Calculated properties

SCAN run on YCa3 [No. 221] finished: average DOS within approximately ±0.2 eV of the Fermi level = 1.404 states/eV per atom, average electron speed at the Fermi level = 2.895 10⁵ m/s
AM05 run on CoRh4 [No. 87] (remark: doubtful: the run may have ended in a false, metastable or unconverged electronic or spin state) finished: average DOS within approximately ±0.2 eV of the Fermi level = 1.614 states/eV per atom, largest atomic spin magnetic moment = 0.000 Bohr magnetons
DFT (r2SCAN) run on beta-Sn [No. 141] finished: average DOS within approximately ±0.2 eV of the Fermi level = 0.442 states/eV per atom, average electron speed at the Fermi level = 13.26 10⁵ m/s, isotropically averaged Drude plasma energy = 9.007 eV, basal-plane Drude plasma energy ħω_p = 9.246 eV, Drude plasma frequency for light polarized along c = 8.509 eV, direction-averaged resistivity scaling figure of merit (ρ_0λ) = 8.711 10⁻¹⁶ Ω m²
AM05 run on WNb2B6 [No. 166] finished: average DOS within approximately ±0.2 eV of the Fermi level = 0.405 states/eV per atom
DFT (r2SCAN) run on Pd2Pt [No. 164], +3% biaxial strain in the (0001) plane, other dimensions held finished: average DOS within approximately ±0.2 eV of the Fermi level = 1.991 states/eV per atom, average electron speed at the Fermi level = 2.885 10⁵ m/s, strain energy = 37.05 meV atom⁻¹, average in-plane normal stress (+ tensile, − compressive) = 11.89 GPa
DFT-LDA run on In2Ru [No. 123] finished: average DOS within approximately ±0.2 eV of the Fermi level = 0.436 states/eV per atom, average electron speed at the Fermi level = 7.586 10⁵ m/s
optPBE-vdW run on CuZnAs [Cmcm] finished: average DOS within approximately ±0.2 eV of the Fermi level = 0.355 states/eV per atom
hybrid DFT (HSE06) run on PdMoTi2 [No. 225] finished: average DOS within approximately ±0.2 eV of the Fermi level = 0.368 states/eV per atom, average electron speed at the Fermi level = 4.103 10⁵ m/s
r2SCAN+SOC run on HgCu2Zr [No. 225] finished: average DOS within approximately ±0.2 eV of the Fermi level = 0.322 states/eV per atom, average electron speed at the Fermi level = 5.637 10⁵ m/s
DFT (PBEsol) run on Ta2HfC2Si [I4mm], on the lattice of Ta2NbC2Si finished: average DOS within approximately ±0.2 eV of the Fermi level = 0.356 states/eV per atom
DFT-LDA run on CdZnGe2Bi4 [I-4] finished: average DOS within approximately ±0.2 eV of the Fermi level = 0.146 states/eV per atom, Hill shear modulus = 18.23 GPa, aggregate Young's modulus Y (VRH) = 48.22 GPa, second-order elastic constant C11 = 61.64 GPa, second-order elastic constant C12 = 37.82 GPa, second-order elastic constant C13 = 37.02 GPa
LDA+SOC run on WGe [No. 198], -1.5% uniaxial strain along [111] finished: average DOS within approximately ±0.2 eV of the Fermi level = 0.610 states/eV per atom